Simulation summary

Q: What does r2SCAN with the gap of HSE06, with independent particles give for CaCoN in No. 131?
A: The 193 nm k value of the film is 1.30, the film refractive index at 193 nm is 1.47 and the layer thickness d (OD = 3, λ = 193 nm) is 84 nm.

Q: What does r2SCAN+rVV10, with independent particles give for neodymium diantimonide in No. 64?
A: The 193 nm k value of the film is 2.26, the film refractive index at 193 nm is 1.14 and the layer thickness d (OD = 3, λ = 193 nm) is 49 nm.

Q: What does r2SCAN with the gap of HSE06, with independent particles give for terbium scandate in No. 62?
A: The 193 nm k value of the film is 0.04 and the film refractive index at 193 nm is 2.70.

Task: estimate the r2SCAN with the gap of HSE06, with independent particles result for K2Er2B2SeO10 in P21/c.
Answer: 193 nm k value of the film 0.12 and film refractive index at 193 nm 1.87